Calculated properties

Formula & Symmetry & Functional & Result \\
\hline
cubic BiIrZr & F-43m, #216 & DFT (r2SCAN) & average phonon frequency of the Zr atoms 178 cm-1; average phonon frequency of the Ir atoms 123 cm-1; average phonon frequency of the Bi atoms 115 cm-1 \\
triclinic Ba3P4O13 (barium tetrapolyphosphate) & P-1, #2 & DFT (r2SCAN) & average phonon frequency of the Ba atoms 97 cm-1; average phonon frequency of the P atoms 634 cm-1; average phonon frequency of the O atoms 499 cm-1 \\
gamma′-trinickel aluminide & Pm-3m, #221 & DFT (r2SCAN) & average phonon frequency of the Ni atoms 208 cm-1; average phonon frequency of the Al atoms 299 cm-1 \\
orthorhombic Sc2S3 (scandium sesquisulfide) & Fddd, #70 & DFT (r2SCAN) & average phonon frequency of the Sc atoms 210 cm-1; average phonon frequency of the S atoms 242 cm-1 \\
rhombohedral Sr6CdHfB6O18 & R-3, #148 & DFT (r2SCAN) & average phonon frequency of the Sr atoms 132 cm-1; average phonon frequency of the Cd atoms 123 cm-1; average phonon frequency of the Hf atoms 167 cm-1; average phonon frequency of the B atoms 893 cm-1; average phonon frequency of the O atoms 464 cm-1 \\
hexagonal KAs4O6I & P6/mmm, #191 & r²SCAN+rVV10 & average phonon frequency of the K atoms 88 cm-1; average phonon frequency of the As atoms 225 cm-1; average phonon frequency of the O atoms 443 cm-1; average phonon frequency of the I atoms 65 cm-1 \\
monoclinic CuSe2Br & P21/c, #14 & r²SCAN+rVV10 & average phonon frequency of the Cu atoms 130 cm-1; average phonon frequency of the Se atoms 147 cm-1; average phonon frequency of the Br atoms 106 cm-1 \\
Cs3InS3 & C2/m & r²SCAN+rVV10 & average phonon frequency of the Cs atoms 56 cm-1; average phonon frequency of the In atoms 129 cm-1; average phonon frequency of the S atoms 189 cm-1 \\
tetragonal V5Sb4 & I4/m, #87 & DFT (r2SCAN) & average phonon frequency of the V atoms 204 cm-1; average phonon frequency of the Sb atoms 129 cm-1 \\
monoclinic MgAg2P2S6 & C2/c, #15 & r²SCAN+rVV10 & average phonon frequency of the Ag atoms 78 cm-1; average phonon frequency of the Mg atoms 221 cm-1; average phonon frequency of the P atoms 405 cm-1; average phonon frequency of the S atoms 257 cm-1 \\
trigonal Gd2TeS2 & P-3m1, #164 & r²SCAN+rVV10 & average phonon frequency of the Gd atoms 101 cm-1; average phonon frequency of the Te atoms 92 cm-1; average phonon frequency of the S atoms 244 cm-1 \\
Ba3YIrO6 & R-3c & DFT (r2SCAN) & average phonon frequency of the Ba atoms 110 cm-1; average phonon frequency of the Y atoms 207 cm-1; average phonon frequency of the Ir atoms 172 cm-1; average phonon frequency of the O atoms 373 cm-1 \\